DFT results

At the r²SCAN on HSE06 geometries level, Al on Hf's site next to F on O's site in HfO2 in Pca21 (charge +1, spin 1/2, on the O site with 3 Hf at a mean 2.10 Å, about C1 symmetry, nucleus: O with 3 Hf at 2.01 to 2.21 Å, 2.78 Å from the atom with the most spin) (remark: a lower, rearranged state exists; the electron may be partly the host's own; in a test radical the isotropic part was over 25% off the all-electron value) shows a ¹⁷O isotropic hyperfine coupling constant of -8.48 MHz and an anisotropic ¹⁷O hyperfine coupling constant b (A∥ = a + 2b) of -6.73 MHz. At the PBEsol on HSE06 geometries level, a Ti-for-Hf substitution neighboring a vacant O site (Ti_Hf–Va_O) in HfSiO4 in #141 (charge -2, spin 1, about Cs symmetry, nucleus: O with 1 Si at 1.61 Å, 1 Hf at 2.17 Å and 1 Ti at 2.21 Å, 2.21 Å from the atom with the most spin, mean of 2 alike) shows a ¹⁷O isotropic hyperfine coupling constant of 3.28 MHz, an anisotropic ¹⁷O hyperfine coupling constant b (A∥ = a + 2b) of -0.67 MHz, a nuclear quadrupole coupling constant of ¹⁷O of -2.69 MHz and a Voronoi atomic spin population ρ of 0.024 electrons. At the PBEsol on HSE06 geometries level, a Ta-for-Hf substitution neighboring an Y-for-Zr substitution (Ta_Hf–Y_Zr) in HfZrO4 in #7 (polar orthorhombic phase, Hf and Zr in alternate (001) planes, charge -1, spin 1/2, about C1 symmetry, nucleus: O with 1 Ta at 2.04 Å, 1 Zr at 2.14 Å and 1 Hf at 2.16 Å, 2.04 Å from the atom with the most spin) shows a ¹⁷O isotropic hyperfine coupling constant of 3.99 MHz, an anisotropic ¹⁷O hyperfine coupling constant b (A∥ = a + 2b) of -2.86 MHz, a nuclear quadrupole coupling constant of ¹⁷O of 2.20 MHz and a Voronoi atomic spin population ρ of 0.037 electrons. At the DD-PBE0 on HSE06 geometries level, a Zr-for-Mg substitution (Zr_Mg) in rock-salt MgO (charge 0, spin 1, about D4h symmetry, nucleus: O with 5 Mg at 1.98 to 2.12 Å and 1 Zr at 2.28 Å, 2.28 Å from the atom with the most spin, mean of 2 alike) shows a ¹⁷O isotropic hyperfine coupling constant of -0.54 MHz, an anisotropic ¹⁷O hyperfine coupling constant b (A∥ = a + 2b) of 3.25 MHz, a nuclear quadrupole coupling constant of ¹⁷O of -0.10 MHz and a Voronoi atomic spin population ρ of 0.104 electrons. At the PBEsol on HSE06 geometries level, interstitial Ru in α-Al2O3 in R-3c (charge +1, spin 1/2, about Ci symmetry, nucleus: O with 4 Al at 1.85 to 1.99 Å, 4.69 Å from the atom with the most spin, mean of 2 alike) shows a ¹⁷O isotropic hyperfine coupling constant of -6.80 MHz, an anisotropic ¹⁷O hyperfine coupling constant b (A∥ = a + 2b) of -0.71 MHz, a nuclear quadrupole coupling constant of ¹⁷O of 2.14 MHz and a Voronoi atomic spin population ρ of 0.005 electrons. At the r²SCAN on HSE06 geometries level, a Cd-for-Ti substitution (Cd_Ti) in tetragonal SrTiO3 in #140 (charge -1, spin 1/2, about C1 symmetry, nucleus: O with 2 Ti at 1.89 to 2.06 Å and 2 Sr at 2.72 to 2.74 Å, 2.69 Å from the atom with the most spin) (remark: this charge is never the stable one; some of the distortion may be the host's own; in a test radical the isotropic part was over 25% off the all-electron value) shows a ¹⁷O isotropic hyperfine coupling constant of -11.8 MHz and an anisotropic ¹⁷O hyperfine coupling constant b (A∥ = a + 2b) of -9.76 MHz. At the r²SCAN on HSE06 geometries level, a Mn-for-Ti substitution (Mn_Ti) in rutile (TiO2) (charge -1, spin 2, about D2h symmetry, nucleus: O with 3 Ti at 1.95 Å, 4.55 Å from the atom with the most spin, mean of 2 alike) (remark: in a test radical the isotropic part was over 25% off the all-electron value) shows a ¹⁷O isotropic hyperfine coupling constant of -0.26 MHz and an anisotropic ¹⁷O hyperfine coupling constant b (A∥ = a + 2b) of -0.22 MHz. At the r²SCAN on HSE06 geometries level, a Fe-for-Ga substitution neighboring a Li-for-Ga substitution (Fe_Ga–Li_Ga) in beta-Ga2O3 (charge -2, spin 5/2, on the Ga site with 6 O at a mean 2.00 Å and the Ga site with 6 O at a mean 2.00 Å, about C1 symmetry, nucleus: O with 2 Ga at 1.82 to 1.84 Å and 1 Fe at 1.99 Å, 1.99 Å from the atom with the most spin) (remark: in a test radical the isotropic part was over 25% off the all-electron value) shows a ¹⁷O isotropic hyperfine coupling constant of -17.9 MHz and an anisotropic ¹⁷O hyperfine coupling constant b (A∥ = a + 2b) of -1.90 MHz.